Calculated properties

Compound & Symmetry & System & Theory & Result \\
\hline
TaWN2 & Pmm2 & -0.5% (010) biaxial strain & MACE-MPA-0 (machine-learned potential) & E_strained − E_unstrained 1.157 meV atom⁻¹; mean in-plane stress σ∥ (positive = tensile) -3.632 GPa \\
monoclinic KO3Cl & P21/m & [100], [010] shear strain component = +2.25% & r²SCAN+D4 & E_strained − E_unstrained 0.502 meV atom⁻¹; σ_shear 0.432 GPa \\
ordered HgS0.5Se0.5 & P3m1 & uniaxial strain ∥ [0001]: -1% & r2SCAN & E_strained − E_unstrained 0.543 meV atom⁻¹; uniaxial stress σ (positive in tension) -0.598 GPa \\
Li8S3O & Pm-3m & ε_biax = +2.25% in the (001) plane, all other strains zero & PET-OMAD-S (machine-learned potential) & E_strained − E_unstrained 4.577 meV atom⁻¹; mean in-plane stress σ∥ (positive = tensile) 2.380 GPa \\
GeSb2S4 & - & sheet, -1% biaxial strain in its plane & rev-vdW-DF2 & E_strained − E_unstrained 1.694 meV atom⁻¹; mean in-plane 2D stress (positive = tensile) -1.377 N/m \\
ordered W0.5Mo0.5S1.5Se0.5 & P3m1 & [1-100], [11-20] shear strain component = +6.75% & GFN1-xTB (tight binding) & E_strained − E_unstrained 17.19 meV atom⁻¹; σ_shear 4.587 GPa \\
InGa2N3 & P3m1 & uniaxial strain ∥ [1-100]: -2.4% & MACE-MPA-0 (machine-learned potential) & E_strained − E_unstrained 4.672 meV atom⁻¹; uniaxial stress σ (positive in tension) -4.755 GPa \\
GeS & - & 2D form, ε_biax = -0.75% in plane & PBE & E_strained − E_unstrained 0.712 meV atom⁻¹; mean in-plane 2D stress (positive = tensile) -0.371 N/m \\
CdS & P63/mmc & uniaxial strain ∥ [11-20]: +1% & PBEsol & E_strained − E_unstrained 0.316 meV atom⁻¹; uniaxial stress σ (positive in tension) 0.606 GPa \\
TiO2 & P3121 & +2.4% (0001) biaxial strain & GFN1-xTB (tight binding) & E_strained − E_unstrained 3.599 meV atom⁻¹; mean in-plane stress σ∥ (positive = tensile) 1.409 GPa \\
ordered Ga0.8Al0.2As0.2P0.2Sb0.6 & Cm & uniaxial strain ∥ [001]: -3% & PET-MAD-S 1.6+D3(BJ) (machine-learned potential) & E_strained − E_unstrained 8.383 meV atom⁻¹; uniaxial stress σ (positive in tension) -3.521 GPa \\
SiGe7 & P-43m & -1% biaxial strain in the (110) plane & GFN1-xTB (tight binding) & E_strained − E_unstrained 2.031 meV atom⁻¹; mean in-plane stress σ∥ (positive = tensile) -1.344 GPa \\